Simulation summary

Ba1 Sn2 Zn2 (P4/nmm, No. 129), (001) in-plane biaxial strain of +2%, no out-of-plane cell relaxation
functional: PBEsol
energy difference ΔE with respect to the unstrained lattice: 6.131 meV per atom
average in-plane stress (tensile positive): 2.096 GPa

Co3 Fe3 Ni4 (P4mm, No. 99), +1% uniaxial strain parallel to [001]
functional: MEAM (force field)
energy difference ΔE with respect to the unstrained lattice: 0.766 meV per atom
uniaxial stress (+ tensile, − compressive): 2.176 GPa